Relaxed structures from a DFT study of these cases:
- C on O's site with added H near the interface of amorphous Al2O3 on amorphous InGa3Zn2O8
- C on O's site near the interface of amorphous Al2O3 on amorphous InGa3Zn2O8

They can include metastable forms and reference structures, such as a clean host or a free molecule. Learned potentials proposed many of the starting structures, and made any amorphous part.

A periodic cell (Al52CGa30In10O157Zn20, charge +2), relaxed in r2SCAN:
270
Lattice="11 0 0 0 11 0 0 0 25.3497" pbc="T T T"
Ga 8.408 3.775 0.144
O 7.851 9.339 0.255
O 0.336 9.84 0.28
In 2.557 3.83 0.38
Zn 7.523 0.305 0.693
Zn 3.647 0.629 0.713
O 5.599 7.125 0.714
Ga 5.669 5.205 0.946
Ga 9.608 9.057 0.883
O 8.972 5.329 1.13
Ga 3.511 7.277 1.052
O 5.844 3.182 1.202
In 10.997 6.136 1.23
O 1.568 7.646 1.233
O 3.748 5.324 1.35
O 9.1 2.669 1.484
Zn 0.044 2.823 1.634
O 0.471 0.941 1.706
O 3.052 2.287 1.726
O 3.366 10.045 1.782
Zn 1.512 9.611 1.882
O 9.023 10.489 2.131
O 6.336 0.41 2.254
O 9.872 7.751 2.283
O 0.785 4.439 2.364
Zn 8.311 6.386 2.639
Ga 6.083 2.16 2.671
O 6.025 5.44 2.847
O 3.991 7.716 2.858
Ga 10.38 0.318 3.047
Zn 8.838 3.642 3.049
O 7.272 7.924 3.126
Zn 4.285 4.615 3.257
In 7.312 9.949 3.428
Ga 2.853 2 3.509
Ga 5.669 7.186 3.486
Ga 3.909 9.854 3.51
O 0.426 9.776 3.576
O 7.364 2.607 3.939
O 4.665 2.687 3.882
O 0.909 6.716 3.922
Ga 10.654 8.063 3.935
Ga 1.165 4.837 4.124
O 9.027 5.196 4.075
O 2.92 0.344 4.18
O 10.059 1.732 4.192
Zn 2.718 7.177 4.32
O 5.475 9.734 4.444
O 1.744 2.949 4.617
O 3.115 5.239 4.701
O 8.535 10.636 4.993
Ga 8.339 1.487 5.095
O 3.009 8.899 5.074
Zn 1.623 10.318 5.12
O 5.335 7.219 5.336
Ga 5.534 2.704 5.572
O 9.958 7.994 5.602
Zn 10.879 2.721 5.727
O 6.109 4.428 5.797
O 0.476 4.687 5.877
In 8.144 4.752 5.864
Ga 4.675 8.837 6.043
O 6.652 1.309 6.086
Zn 4.69 5.689 6.171
O 8.945 2.755 6.395
In 2.38 3.89 6.59
Zn 10.7 6.369 6.611
O 0.513 10.349 6.635
In 8.99 9.488 6.714
O 4.096 2.629 6.771
O 4.447 10.505 6.957
Ga 6.211 10.928 7.24
O 6.939 9.239 7.289
O 9.024 5.785 7.362
O 1.331 7.125 7.372
O 0.963 2.47 7.465
O 3.572 5.294 7.708
Ga 0.791 8.806 7.69
Zn 1.467 0.592 7.773
O 4.264 8.112 7.862
O 8.95 0.133 8.137
In 8.206 2.045 8.336
O 6.745 3.568 8.256
O 10.072 8.699 8.389
Ga 4.475 2.013 8.468
O 6.117 1.154 8.686
Ga 3.8 9.949 8.676
Zn 2.723 6.977 8.773
O 1.973 9.62 8.813
O 3.137 0.837 8.884
C 6.821 4.647 8.897
Ga 4.856 5.054 9.077
In 6.025 8.085 9.061
Ga 0.305 2.809 9.211
Zn 8.709 5.25 9.208
O 9.552 3.294 9.441
O 0.212 0.959 9.732
O 4.349 3.363 9.727
O 1.536 4.032 9.834
O 5.293 9.855 9.812
Ga 9.459 7.97 9.933
Ga 9.594 10.988 9.9
O 7.695 7.458 9.965
O 4.524 6.592 10.051
Zn 1.878 0.126 10.368
O 9.905 6.261 10.394
O 8.186 1.084 10.538
Zn 6.259 0.373 10.586
O 1.812 7.067 10.592
Ga 2.932 3.368 10.915
O 9.816 9.5 10.997
In 0.614 5.459 11.223
O 2.897 9.832 11.293
O 2.371 1.75 11.534
In 9.119 2.635 11.705
Zn 7.843 6.335 11.743
Ga 4.378 6.433 11.903
Ga 2.091 8.346 11.916
O 5.25 1.087 12.075
O 10.928 3.596 12.053
O 8.109 4.466 12.118
O 3.488 4.724 12.062
O 6.06 6.955 12.38
Zn 3.663 0.123 12.531
O 10.244 1.041 12.785
Ga 1.027 1.478 12.83
O 8.471 7.879 12.93
Ga 9.831 9.137 12.887
O 3.404 7.543 13.01
O 0.575 8.36 13.045
O 0.633 5.678 13.318
Ga 6.146 1.88 13.436
O 1.952 0.014 13.508
O 7.997 2.116 13.608
Ga 6.727 8.273 13.559
O 5.955 3.695 13.682
Zn 4.075 4.125 13.783
Al 7.791 4.114 13.832
O 6.542 10.071 13.775
Al 0.134 4.081 13.861
O 1.347 2.785 14.013
Al 0.688 7.088 14.32
O 9.696 10.045 14.47
Ga 9.409 0.953 14.59
O 9.501 4.023 14.575
O 7.484 5.638 14.778
Al 3.724 7.536 14.868
O 4.189 5.729 14.992
O 5.499 1.375 15.137
O 5.76 7.634 15.088
O 3.398 9.335 15.114
Al 2.021 10.478 15.162
O 2.081 6.841 15.309
Al 6.466 10.86 15.329
O 10.319 7.299 15.364
O 3.292 3.444 15.512
Al 5.865 5.808 15.622
Al 1.489 2.518 15.806
O 0.822 4.307 15.827
Al 8.755 6.514 15.751
O 8.058 0.391 15.918
O 10.547 1.916 15.853
Al 2.523 5.151 15.852
O 2.318 0.966 16.044
Al 9.959 9.016 15.989
O 0.7 9.661 16.049
O 8.265 8.246 16.081
Al 4.799 2.718 16.182
Al 9.831 3.572 16.372
O 5.834 4.149 16.48
O 5.763 9.818 16.536
Al 6.61 8.231 16.749
Al 4.101 9.381 16.761
O 8.137 2.88 16.95
O 9.03 5.189 16.926
O 4.09 7.657 17.003
O 6.737 6.389 17.17
Al 7.36 4.429 17.363
Al 8.036 1.223 17.487
O 2.645 5.305 17.596
O 4.375 1.964 17.677
O 2.947 10.215 17.669
O 1.615 2.584 17.762
Al 1.198 9.633 17.781
Al 2.753 1.043 17.921
Al 2.931 6.977 18.147
O 10.258 9.129 18.103
O 10.394 3.476 18.186
O 1.476 7.968 18.244
O 6.612 0.625 18.339
Al 1.29 4.34 18.358
O 9.441 0.83 18.494
O 6.936 8.549 18.472
O 0.976 0.226 18.59
Al 0.003 1.818 18.552
O 0.217 5.731 18.601
Al 9.555 5.058 18.948
Al 7.341 6.847 18.934
Al 10.84 7.438 18.965
O 7.597 4.784 19.082
O 9.087 6.867 19.083
Al 5.215 1.565 19.217
Al 6.474 10.075 19.387
Al 9.547 10.259 19.354
O 3.477 0.948 19.685
O 4.826 9.353 19.663
O 3.557 6.801 19.768
O 6.057 2.912 20.129
O 2.015 4.233 20.058
O 6.06 6.445 20.097
O 8.055 10.074 20.241
O 0.573 1.902 20.263
Al 1.091 0.152 20.484
Al 6.25 4.7 20.511
O 5.804 0.462 20.632
Al 5.008 7.831 20.644
O 2.208 9.738 20.602
O 9.89 4.683 20.67
O 0.277 7.493 20.688
Al 3.884 10.478 20.679
Al 3.053 5.493 20.815
O 10.543 10.322 20.781
Al 1.447 3.021 21.238
O 4.479 4.601 21.392
Al 6.667 1.815 21.467
Al 0.151 5.81 21.531
Al 1.837 8.133 21.527
O 6.347 8.56 21.653
O 1.907 6.241 21.92
O 3.694 8.17 21.899
Al 7.719 9.538 21.9
O 8.352 2.302 21.952
O 7.3 4.852 22.017
Al 8.975 4.16 22.115
O 1.119 0.387 22.295
O 2.807 2.429 22.268
O 0.567 3.989 22.377
O 4.034 10.906 22.494
Al 10.745 10.14 22.591
Al 4.246 3.385 22.655
O 9.214 9.022 22.728
O 5.726 2.435 22.848
O 9.901 5.99 22.789
O 7.222 0.053 22.88
Al 2.605 0.797 23.048
O 0.944 8.799 23.051
Al 8.558 1.314 23.441
Al 6.69 5.744 23.424
O 5.111 6.35 23.459
Al 9.354 7.435 23.545
Al 4.307 7.865 23.49
Al 5.489 10.766 23.533
O 10.06 0.437 23.895
O 9.387 3.686 23.891
Al 0.141 3.952 24.04
O 7.684 7.082 24.063
O 5.449 9.112 24.178
O 4.152 3.487 24.428
O 2.23 0.512 24.716
O 2.996 7.917 24.678
O 7.607 1.905 24.841
Al 5.792 2.571 24.753
O 6.747 4.541 24.798
Al 1.176 8.325 24.782
O 5.229 0.83 24.934
O 0.66 2.571 25.04
O 1.022 5.132 25.012
O 10.374 7.654 24.994
Al 6.653 8.159 25.061
Al 0.505 0.703 25.194

A periodic cell (Al52CGa30In10O157Zn20), relaxed in r2SCAN:
270
Lattice="11 0 0 0 11 0 0 0 25.3497" pbc="T T T"
Ga 8.389 3.827 0.178
O 7.872 9.361 0.229
O 0.316 9.849 0.248
In 2.566 3.889 0.458
Zn 7.594 0.34 0.719
Zn 3.628 0.637 0.718
O 5.609 7.193 0.698
Ga 9.611 9.042 0.885
Ga 5.594 5.242 0.995
Ga 3.509 7.333 1.044
O 8.973 5.374 1.115
O 5.859 3.187 1.243
O 3.733 5.446 1.188
In 10.996 6.147 1.226
O 1.551 7.672 1.19
O 9.104 2.688 1.472
Zn 0.049 2.811 1.617
O 0.471 0.93 1.678
O 3.068 2.273 1.719
O 3.377 10.001 1.712
Zn 1.512 9.631 1.853
O 9.035 10.497 2.108
O 6.348 0.385 2.23
O 0.834 4.424 2.297
O 9.877 7.745 2.281
Ga 6.09 2.128 2.7
Zn 8.279 6.303 2.708
O 6.07 5.546 2.82
O 3.982 7.743 2.875
Ga 10.399 0.308 3.036
Zn 8.905 3.516 3.14
O 7.332 7.913 3.217
In 7.331 9.952 3.422
Ga 2.936 2.002 3.516
Ga 5.669 7.287 3.547
O 0.449 9.782 3.55
Ga 3.886 9.771 3.462
Zn 4.784 4.652 3.928
O 0.978 6.72 3.876
Ga 10.716 8.05 3.911
O 7.408 2.491 3.958
O 4.734 2.577 3.971
Ga 1.271 4.815 4.046
O 2.938 0.297 4.095
O 10.085 1.745 4.138
O 8.99 5.106 4.122
O 5.475 9.619 4.378
Zn 2.81 7.106 4.472
O 1.776 2.893 4.596
O 3.085 5.175 4.655
O 8.602 10.6 4.96
Ga 8.407 1.435 5.147
O 3.004 8.9 5.097
Zn 1.646 10.334 5.102
O 5.192 7.138 5.378
O 6.037 4.45 5.478
O 10.049 8.03 5.593
Ga 5.61 2.649 5.709
Zn 10.986 2.733 5.686
O 0.552 4.691 5.79
In 8.163 4.635 5.967
Ga 4.682 8.847 6.053
O 6.742 1.262 6.192
O 9.095 2.663 6.399
In 2.502 4.035 6.538
Zn 10.784 6.348 6.516
O 0.552 10.393 6.631
In 8.968 9.445 6.692
O 4.122 2.628 6.812
Zn 5.537 5.894 6.817
O 4.53 10.515 6.976
O 6.924 9.15 7.203
O 9.175 5.774 7.311
O 1.34 7.151 7.349
Ga 6.298 10.886 7.416
O 1.038 2.542 7.456
Zn 1.492 0.661 7.721
O 6.959 3.778 7.698
Ga 0.8 8.826 7.672
O 3.594 5.278 7.806
O 4.204 8.123 7.861
O 8.701 0.138 8.123
In 8.09 2.164 8.333
O 10.077 8.818 8.414
Ga 4.41 1.978 8.499
C 6.64 4.986 8.466
Zn 2.738 6.881 8.728
Ga 3.804 9.896 8.665
O 6.09 1.239 8.756
O 1.968 9.573 8.846
O 3.107 0.775 8.881
In 6.043 7.917 8.945
Ga 0.237 2.832 9.13
Zn 8.478 5.455 9.086
Ga 4.875 4.896 9.192
O 9.492 3.304 9.466
O 0.143 0.953 9.64
O 5.388 9.812 9.687
O 4.285 3.249 9.829
Ga 9.517 10.994 9.823
O 1.456 4.022 9.864
Ga 9.468 8.025 9.94
O 4.561 6.522 10.072
O 7.686 7.657 10.087
Zn 1.787 0.064 10.31
O 9.82 6.278 10.355
Zn 6.247 0.319 10.595
O 8.152 1.063 10.58
O 1.789 7.033 10.582
Ga 2.829 3.354 10.943
O 9.847 9.55 11.003
In 0.521 5.461 11.184
O 2.873 9.831 11.287
O 2.296 1.704 11.52
In 9.088 2.649 11.659
Zn 7.845 6.346 11.7
Ga 4.385 6.412 11.9
Ga 2.085 8.32 11.881
O 5.237 1.048 12.093
O 10.887 3.597 12.07
O 8.098 4.478 12.135
O 3.449 4.708 12.078
O 6.064 6.903 12.438
Zn 3.603 0.151 12.493
O 10.207 1.052 12.806
Ga 0.985 1.464 12.837
Ga 9.825 9.159 12.873
O 3.405 7.537 12.997
O 8.49 7.87 12.967
O 0.573 8.368 13.035
O 0.598 5.681 13.3
Ga 6.132 1.871 13.432
O 1.922 0.012 13.523
O 7.976 2.128 13.626
Ga 6.736 8.253 13.561
O 5.934 3.684 13.702
Al 0.109 4.082 13.841
Zn 4.058 4.123 13.778
Al 7.776 4.109 13.834
O 6.555 10.05 13.792
O 1.325 2.786 14.012
Al 0.678 7.09 14.296
O 9.689 10.047 14.476
Ga 9.389 0.961 14.587
O 9.49 4.037 14.594
O 7.47 5.624 14.802
Al 3.716 7.535 14.845
O 4.177 5.729 15
O 5.488 1.366 15.144
O 5.754 7.631 15.104
O 3.391 9.327 15.122
Al 2.016 10.475 15.168
O 2.071 6.84 15.291
Al 6.458 10.853 15.332
O 10.324 7.296 15.366
O 3.28 3.443 15.515
Al 5.851 5.809 15.63
Al 8.761 6.505 15.737
Al 1.476 2.524 15.801
O 0.817 4.311 15.839
Al 2.513 5.154 15.849
O 8.046 0.393 15.925
O 10.535 1.922 15.865
O 2.305 0.971 16.046
Al 9.954 9.011 15.976
O 8.264 8.231 16.095
O 0.692 9.66 16.055
Al 4.791 2.716 16.178
Al 9.821 3.579 16.376
O 5.817 4.148 16.493
O 5.757 9.813 16.544
Al 6.606 8.224 16.757
Al 4.095 9.371 16.768
O 9.02 5.197 16.937
O 8.124 2.888 16.959
O 4.082 7.652 17.02
O 6.714 6.384 17.189
Al 7.346 4.441 17.368
Al 8.021 1.228 17.49
O 2.633 5.309 17.595
O 4.367 1.966 17.677
O 2.936 10.218 17.659
O 1.608 2.589 17.763
Al 1.189 9.635 17.784
Al 2.744 1.047 17.917
O 10.252 9.133 18.11
O 10.388 3.485 18.187
Al 2.919 6.976 18.154
O 1.467 7.97 18.245
O 6.601 0.625 18.342
Al 1.272 4.348 18.352
O 9.436 0.841 18.485
Al 10.997 1.825 18.542
O 6.927 8.546 18.482
O 0.967 0.233 18.583
O 0.202 5.741 18.589
Al 9.542 5.065 18.95
Al 7.327 6.843 18.946
Al 10.826 7.445 18.965
O 7.588 4.787 19.09
O 9.073 6.874 19.093
Al 5.207 1.565 19.22
Al 9.545 10.275 19.349
Al 6.459 10.067 19.405
O 4.796 9.357 19.635
O 3.461 0.95 19.681
O 3.541 6.798 19.775
O 6.049 2.907 20.136
O 1.991 4.247 20.06
O 6.038 6.438 20.1
O 8.055 10.111 20.231
O 0.564 1.913 20.254
Al 1.087 0.164 20.479
Al 6.232 4.696 20.532
O 5.782 0.459 20.627
Al 4.992 7.838 20.631
O 2.193 9.744 20.588
O 9.881 4.69 20.666
O 0.272 7.494 20.683
Al 3.873 10.478 20.678
Al 3.041 5.494 20.828
O 10.539 10.334 20.774
Al 1.427 3.031 21.241
O 4.46 4.59 21.397
Al 6.659 1.804 21.484
Al 0.142 5.815 21.536
Al 1.827 8.146 21.526
O 6.352 8.602 21.571
O 8.344 2.332 21.945
O 1.898 6.253 21.927
O 3.688 8.202 21.884
Al 7.712 9.574 21.89
O 7.28 4.867 22.032
Al 8.964 4.197 22.128
O 1.115 0.402 22.282
O 2.791 2.442 22.263
O 0.542 4 22.377
O 4.023 10.925 22.486
Al 10.731 10.16 22.588
Al 4.231 3.387 22.68
O 9.199 9.04 22.713
O 7.208 0.102 22.846
O 9.864 6.005 22.763
O 5.715 2.441 22.854
Al 2.596 0.813 23.049
O 0.926 8.814 23.031
Al 8.558 1.368 23.447
Al 6.664 5.753 23.448
O 5.095 6.382 23.401
Al 9.334 7.451 23.536
Al 4.302 7.9 23.484
Al 5.479 10.811 23.535
O 10.047 0.457 23.868
O 9.368 3.698 23.901
O 7.665 7.104 24.041
Al 0.135 3.937 24.051
O 5.478 9.141 24.123
O 4.129 3.473 24.444
O 2.219 0.496 24.702
O 2.992 7.991 24.652
O 7.594 1.918 24.845
Al 5.775 2.593 24.794
O 6.711 4.564 24.825
Al 1.17 8.345 24.769
O 5.205 0.854 24.932
O 0.65 2.555 25.021
O 1 5.133 24.997
O 10.366 7.661 24.968
Al 6.66 8.196 25.054
Al 0.5 0.704 25.183

A periodic cell (Al52CGa30In10O157Zn20, charge +3, net moment 1 μB), relaxed in r2SCAN:
270
Lattice="11 0 0 0 11 0 0 0 25.3497" pbc="T T T"
Ga 8.402 3.758 0.123
O 7.825 9.357 0.24
In 2.571 3.846 0.299
O 0.33 9.855 0.27
Zn 7.463 0.315 0.684
Zn 3.64 0.668 0.697
O 5.622 7.118 0.727
Ga 5.678 5.207 0.937
Ga 9.589 9.103 0.854
Ga 3.481 7.266 1.024
O 8.939 5.325 1.132
O 5.822 3.21 1.189
In 10.953 6.159 1.168
O 3.738 5.33 1.306
O 1.544 7.656 1.252
O 9.147 2.68 1.455
Zn 0.107 2.836 1.583
O 0.467 0.945 1.714
O 2.987 2.33 1.695
O 3.33 10.123 1.808
Zn 1.483 9.662 1.885
O 9.015 10.512 2.108
O 6.381 0.51 2.312
O 9.859 7.78 2.252
O 0.663 4.505 2.389
Zn 8.282 6.442 2.58
Ga 6.121 2.264 2.695
O 3.956 7.737 2.8
O 5.989 5.434 2.877
Zn 9.021 3.722 2.995
Ga 10.324 0.386 3.055
O 7.245 7.952 3.092
Zn 4.222 4.617 3.207
Ga 5.633 7.215 3.43
In 7.304 9.973 3.42
Ga 2.785 2.004 3.469
Ga 3.889 9.912 3.52
O 0.387 9.831 3.599
O 4.613 2.681 3.839
O 7.403 2.827 3.935
Ga 10.578 8.143 3.901
Ga 1.161 4.799 4.121
O 9.011 5.301 4.08
O 2.915 0.388 4.236
O 9.998 1.836 4.191
O 0.808 6.759 4.159
Zn 2.68 7.213 4.212
O 5.464 9.695 4.41
O 1.707 2.962 4.609
O 3.037 5.274 4.617
O 8.582 10.71 4.917
O 2.997 8.905 5.05
Ga 8.252 1.551 5.072
Zn 1.614 10.312 5.136
O 5.282 7.172 5.272
In 7.737 4.623 5.485
Ga 5.252 2.51 5.591
O 9.854 8.012 5.591
Zn 10.72 2.757 5.798
O 6.523 1.207 5.895
O 0.388 4.664 5.884
O 5.823 4.21 6.003
Ga 4.675 8.807 6.006
Zn 4.537 5.689 6.107
Zn 10.983 6.517 6.164
O 8.747 2.866 6.407
In 2.259 3.837 6.644
In 9.052 9.614 6.672
O 0.546 10.301 6.698
O 3.864 2.447 6.805
O 4.495 10.468 6.966
Ga 6.266 10.916 7.233
O 7.032 9.245 7.252
O 0.843 2.437 7.485
O 1.223 7.112 7.496
O 6.956 6.123 7.604
O 3.46 5.251 7.684
Zn 1.484 0.605 7.753
O 4.309 8.055 7.811
Ga 0.764 8.81 7.827
O 8.921 0.297 7.994
C 6.652 5.114 8.297
In 8.138 2.192 8.391
Ga 4.401 1.893 8.476
O 10.026 8.938 8.545
O 6.158 1.293 8.579
O 7.587 4.319 8.697
Ga 3.867 9.825 8.664
Zn 2.778 7 8.752
O 3.111 0.694 8.898
In 6.184 7.961 8.909
O 2.07 9.384 8.943
Ga 4.801 4.906 8.963
Ga 0.371 2.674 9.312
O 9.627 3.123 9.61
O 0.256 0.795 9.703
O 4.411 3.262 9.719
O 5.457 9.805 9.671
Ga 9.6 10.823 9.71
O 1.624 3.905 9.854
O 4.728 6.449 9.953
O 7.794 7.274 10.02
Ga 9.513 7.898 10.01
Zn 8.945 4.918 10.144
O 10.291 6.271 10.236
Zn 1.907 10.979 10.389
O 8.216 0.936 10.494
Zn 6.324 0.294 10.567
O 2.227 6.971 10.754
Ga 3.018 3.251 10.953
O 9.792 9.458 11.044
In 0.877 5.405 11.262
O 3.037 9.781 11.325
O 2.388 1.65 11.535
In 9.215 2.368 11.749
Ga 4.171 6.51 11.749
Zn 7.576 6.454 11.863
O 5.277 1.109 11.995
O 10.884 3.597 12.037
O 8.155 4.569 11.958
O 3.436 4.696 12.036
Ga 2.119 8.402 12.03
O 5.85 7.11 12.353
Zn 3.772 0.068 12.569
O 10.321 0.931 12.868
Ga 1.111 1.364 12.885
Ga 9.783 9.127 12.915
O 8.353 7.936 12.98
O 0.537 8.318 13.027
O 3.351 7.52 13.108
O 0.714 5.632 13.33
Ga 6.154 1.904 13.374
O 8.015 2.134 13.519
O 6.005 3.735 13.542
O 2.034 10.908 13.526
Ga 6.593 8.361 13.554
Al 7.832 4.143 13.719
Al 0.139 4.045 13.833
Zn 4.14 4.203 13.757
O 6.42 10.155 13.759
O 1.338 2.737 14
Al 0.713 7.057 14.32
O 9.498 4.012 14.525
O 9.69 10.008 14.519
Ga 9.451 0.902 14.655
O 7.49 5.651 14.697
Al 3.725 7.524 14.927
O 4.202 5.731 15.016
O 5.489 1.435 15.085
O 5.771 7.648 15.109
O 3.443 9.321 15.163
Al 2.07 10.445 15.212
O 10.322 7.274 15.33
Al 6.419 10.909 15.333
O 2.073 6.832 15.363
O 3.29 3.453 15.475
Al 5.891 5.814 15.6
Al 8.75 6.512 15.713
Al 1.496 2.514 15.799
O 0.808 4.283 15.805
O 8.026 0.426 15.89
O 10.552 1.908 15.867
Al 2.518 5.134 15.851
O 2.329 0.968 16.035
Al 9.989 8.972 16.017
O 8.293 8.234 16.103
O 0.724 9.634 16.058
Al 4.786 2.738 16.167
Al 9.839 3.58 16.352
O 5.859 4.144 16.427
O 5.781 9.829 16.545
Al 6.641 8.237 16.744
Al 4.13 9.363 16.817
O 8.151 2.879 16.943
O 9.031 5.185 16.883
O 4.098 7.636 17.024
O 6.758 6.378 17.144
Al 7.371 4.425 17.34
Al 8.032 1.229 17.482
O 2.643 5.279 17.595
O 4.38 1.969 17.658
O 2.947 10.219 17.664
O 1.617 2.579 17.752
Al 1.208 9.622 17.795
Al 2.754 1.047 17.916
Al 2.925 6.951 18.148
O 10.264 9.115 18.094
O 10.396 3.476 18.176
O 6.611 0.626 18.33
O 1.482 7.957 18.258
Al 1.289 4.327 18.365
O 9.44 0.817 18.471
Al 10.998 1.812 18.534
O 6.938 8.538 18.47
O 0.974 0.223 18.58
O 0.221 5.721 18.601
Al 9.558 5.048 18.946
Al 7.347 6.834 18.921
Al 10.842 7.426 18.968
O 7.6 4.776 19.063
O 9.091 6.855 19.076
Al 5.215 1.563 19.202
Al 9.545 10.251 19.341
Al 6.472 10.069 19.378
O 4.817 9.348 19.633
O 3.482 0.951 19.671
O 3.559 6.788 19.766
O 6.058 2.902 20.121
O 2.02 4.226 20.057
O 6.061 6.438 20.081
O 0.567 1.901 20.247
O 8.053 10.078 20.229
Al 1.085 0.152 20.473
Al 6.249 4.694 20.495
O 5.795 0.448 20.618
Al 5.002 7.825 20.622
O 2.207 9.743 20.593
O 9.886 4.678 20.67
O 0.272 7.487 20.691
Al 3.889 10.478 20.666
Al 3.054 5.487 20.818
O 10.541 10.315 20.765
Al 1.446 3.011 21.226
O 4.486 4.597 21.385
Al 6.669 1.794 21.451
Al 0.155 5.802 21.533
Al 1.834 8.133 21.518
O 6.337 8.565 21.632
O 8.351 2.292 21.937
O 1.911 6.243 21.92
O 3.691 8.173 21.884
Al 7.712 9.538 21.886
O 7.293 4.848 22.004
Al 8.958 4.14 22.096
O 2.808 2.414 22.25
O 1.107 0.392 22.284
O 0.581 3.991 22.363
O 4.032 10.903 22.489
Al 4.255 3.359 22.619
Al 10.738 10.141 22.575
O 9.208 9.024 22.713
O 5.729 2.408 22.834
O 9.915 5.984 22.8
O 7.218 0.053 22.871
Al 2.597 0.788 23.033
O 0.941 8.808 23.043
Al 8.554 1.313 23.434
Al 6.683 5.745 23.409
O 5.106 6.36 23.473
Al 9.349 7.437 23.522
Al 4.295 7.872 23.477
Al 5.486 10.768 23.529
O 10.054 0.436 23.888
O 9.38 3.674 23.869
Al 0.128 3.957 24.013
O 7.681 7.084 24.045
O 5.435 9.112 24.174
O 4.164 3.477 24.391
O 2.227 0.511 24.705
Al 5.799 2.58 24.734
O 2.978 7.922 24.672
O 7.604 1.917 24.834
O 6.747 4.535 24.775
Al 1.164 8.349 24.774
O 5.251 0.827 24.948
O 0.668 2.573 25.006
O 1.006 5.131 24.999
O 10.36 7.676 24.978
Al 6.646 8.156 25.046
Al 0.498 0.708 25.176
